{"compound": "Y11Pd4Al9", "space_group": "Cmmm", "method": "r2SCAN", "mean Bader charge (Y) [e]": 1.48, "mean Bader charge (Pd) [e]": -1.84, "mean Bader charge (Al) [e]": -0.99}
{"compound": "Ca2Cu", "space_group": "C2/m", "method": "r2SCAN", "mean Bader charge (Ca) [e]": 1.01, "mean Bader charge (Cu) [e]": -1.87}
{"compound": "TiW2Ru5B2", "space_group": "P4/mbm", "method": "r2SCAN", "mean Bader charge (Ti) [e]": 1.43, "mean Bader charge (W) [e]": 0.90, "mean Bader charge (Ru) [e]": -0.58, "mean Bader charge (B) [e]": -0.16}
{"compound": "Sc2SeS", "space_group": "R3m", "method": "r2SCAN", "mean Bader charge (Sc) [e]": 1.58, "mean Bader charge (Se) [e]": -1.41, "mean Bader charge (S) [e]": -1.75}
{"compound": "Sc2SnC", "space_group": "R-3m", "method": "r2SCAN", "mean Bader charge (Sc) [e]": 1.65, "mean Bader charge (Sn) [e]": -1.06, "mean Bader charge (C) [e]": -2.24}
{"compound": "Np2C3", "space_group": "I-43d", "method": "r2SCAN", "mean Bader charge (Np) [e]": 1.61, "mean Bader charge (C) [e]": -1.07}
{"compound": "BiInSe2", "space_group": "R3m", "method": "r2SCAN+rVV10", "mean Bader charge (Bi) [e]": 1.09, "mean Bader charge (In) [e]": 0.62, "mean Bader charge (Se) [e]": -0.86}
{"compound": "C8H7BrO2", "space_group": "P2_1", "method": "r2SCAN+rVV10", "mean Bader charge (C) [e]": 0.16, "mean Bader charge (H) [e]": 0.17, "mean Bader charge (O) [e]": -1.20, "mean Bader charge (Br) [e]": -0.08}